We ran r²SCAN+rVV10 on a surface Cl atom (bonded to Cl and Ti; 0.1 Å above the adsorbate-free surface's top heavy atom) beside reacted F2 (split into 2 × F (on Ti)) on chlorinated rutile TiO2(110), with 2.6 terminal Cl and 2.6 bridging Cl per nm² (coverage 0.87 per nm²) (remark: other products may be lower) and found that its Cl-Cl bond distance is 2.11 angstrom and its Cl–Ti bond length is 2.76 angstrom.